DFT results

crystal; space group; system; lab value; method; result
titanium(IV) nitrate; P2₁/c; (011) surface plane; -; r2SCAN+rVV10; surface energy 0.11 J/m2
ZrP2S7; Fddd; -; -; HSE; calculated least direct gap 2.54 eV
Ca₈Mg₈(NO₄)(AsO₄)₇F₈; C2; -; -; r²SCAN; "shear modulus 42 GPa; Young's modulus 109 GPa"
ThCu4Au; F-43m; -; -; GGA-PBEsol; "shear modulus 47 GPa; Young's modulus 128 GPa"
Hf₄MnBi₂; I4/mcm; -; -; r2SCAN+rVV10; "shear modulus 55 GPa; Young's modulus 135 GPa"
K₂TcN₃; Cmcm; -; -; r²SCAN; net moment 0.00 μB/atom
Zr₃FeN; Cmcm; -; -; r²SCAN; energy of formation -0.84 eV/atom
BiAlO₃; R3m; -; -; r²SCAN; calculated band gap 3.17 eV
CsY₃O₅; Pnma; (001) surface plane; -; r2SCAN+rVV10; surface energy 1.05 J/m2
Pr₅Ge₂Te₂; Cmce; -; -; r2SCAN+rVV10; "elongation of the equilibrium shape 1.03; flatness of the equilibrium shape 1.491; share of the equilibrium shape on its main form of face 36 %; mean surface energy of the equilibrium shape 0.87 J/m²; formation energy of a 5 nm particle -1.053 eV per atom; sphericity of the equilibrium shape 0.90"
Na₂MnO₃; C2/m; -; -; r2SCAN+U; bulk modulus 114 GPa
Tl₄GeS₄; Cc; -; Tl4GeS4 (phase not stated): band gap = 2.1 eV; HSE; "calculated least direct gap 2.65 eV; calculated band gap with spin-orbit coupling 2.24 eV"